DFT results

[r2SCAN+rVV10] tetragonal FrTl2Cl3 in I4/mmm: effective mass of holes in the a–b plane = 0.75 m_0, m*_h,∥c = 2.2 m_0
[r2SCAN+U+rVV10] triclinic VBrCl2 in P-1: a-axis hole effective mass = 1.9 m_0, effective hole mass along a direction 11 degrees from the crystallographic b axis = 24 m_0, hole mass 11° off the ab-plane normal = 34 m_0
[r²SCAN] monoclinic La2MnAlS6 in P21/c: hole mass 7° off the ab-plane normal = 0.38 m_0, hole effective mass at 7° from the a axis = 1.3 m_0, effective hole mass parallel to b = 1.4 m_0
[r2SCAN+U] orthorhombic BaEr2CoO5 in Immm: a-axis hole effective mass = 2.0 m_0, m*_h,∥c = 8.9 m_0, effective hole mass parallel to b = 18 m_0
[r2SCAN+rVV10] rhombohedral RbLiPb2Br6 in R3: effective mass of holes in the a–b plane = 0.72 m_0, m*_h,∥c = 0.64 m_0
[r2SCAN+rVV10] monoclinic LaAgSe2 in P21/c: effective mass of holes in the [101] direction = 0.20 m_0, hole eff. mass (3° from [10−1]) = 0.98 m_0, effective hole mass parallel to b = 1.5 m_0
[r²SCAN] orthorhombic Sr2PdH4 in Pnma: a-axis hole effective mass = 0.63 m_0, effective hole mass parallel to b = 0.89 m_0, m*_h,∥c = 2.9 m_0
[r2SCAN+U] tetragonal SnNbMoO6 in P42nm: effective mass of holes in the a–b plane = 2.3 m_0
[r2SCAN+U] CaMnF6 in C2/m: hole eff. mass (10° from bc-plane normal) = 6.3 m_0, effective hole mass parallel to b = 14 m_0, hole mass 10° off the c-axis = 16 m_0
[r2SCAN+rVV10] orthorhombic Cs2BiSb2 in Fmmm: effective hole mass parallel to b = 0.35 m_0, a-axis hole effective mass = 0.56 m_0, m*_h,∥c = 0.79 m_0
[r2SCAN+rVV10] trigonal FrTl3Cl8 in P-3m1: effective mass of holes in the a–b plane = 7.8 m_0
[r2SCAN+U] monoclinic Mn3O2F4 in C2/m: hole eff. mass (4° from [10−1]) = 3.3 m_0, effective hole mass parallel to b = 6.5 m_0, hole eff. mass (19° from [101]) = 7.0 m_0
[r²SCAN] tetragonal K2MgB4N4H20 in I41/a: effective mass of holes in the a–b plane = 5.1 m_0, m*_h,∥c = 17 m_0
[r2SCAN+rVV10] monoclinic TlUTe2Br in P21/m: effective hole mass parallel to b = 0.40 m_0, m*_h,∥c = 2.7 m_0
[r²SCAN] monoclinic La6Ti2O5S8 in P21/m: hole mass 19° off the ab-plane normal = 0.72 m_0, effective hole mass parallel to b = 2.1 m_0, hole effective mass at 19° from the a axis = 3.4 m_0
[r2SCAN+rVV10] stannite Cu2HgSiTe4 in I-42m: effective mass of holes in the a–b plane = 0.47 m_0, m*_h,∥c = 0.44 m_0
[r2SCAN+rVV10] C20H10ClFN2O in P-1: hole effective mass at 11° from the a axis = 4.1 m_0, hole mass 11° off the (010) normal = 13 m_0
[r²SCAN] trigonal Cs3NaBe2H8 in P-3m1: effective mass of holes in the a–b plane = 6.7 m_0, m*_h,∥c = 0.81 m_0
[r²SCAN] orthorhombic HfO2 in Pmn21: m*_h,∥c = 1.9 m_0, a-axis hole effective mass = 2.6 m_0, effective hole mass parallel to b = 13 m_0
[r2SCAN+rVV10] AgIn5S8 in C2: hole eff. mass (12° from [101]) = 0.79 m_0, hole eff. mass (12° from [10−1]) = 1.2 m_0, effective hole mass parallel to b = 1.8 m_0
[r2SCAN+U] monoclinic ZnMn3(P2O7)2 in P21/c: hole eff. mass (17° from [101]) = 32 m_0, effective hole mass parallel to b = 41 m_0
[r2SCAN+rVV10] monoclinic Cs3Au2Br11 in P21/c: a-axis hole effective mass = 6.5 m_0, effective hole mass parallel to b = 24 m_0, effective hole mass along the ab-plane normal = 43 m_0
[r²SCAN] triclinic Ba2B10O17 in P-1: hole eff. mass (15° from bc-plane normal) = 5.5 m_0, hole mass 10° off the c-axis = 8.2 m_0, hole eff. mass (22° from [11−1]) = 12 m_0
[r2SCAN+rVV10] orthorhombic HfHCl3 in Ima2: m*_h,∥c = 2.3 m_0, a-axis hole effective mass = 3.3 m_0